Calculated properties

## a 2-atom Au cluster on bare RuAl(110), lowest heaped or upright form
PBEsol results
shortest Au-Au bond length in the cluster: 2.50 Å
nearest-neighbor distance to a surface Ru atom: 2.60 Å
overall charge state of the cluster from Bader charge analysis: -0.61 e
cluster net spin magnetic moment from Hirshfeld analysis: 0.0 μB
metal–support adhesion energy of the whole cluster, with the free cluster held in its adsorbed shape (positive if bound): 3.13 eV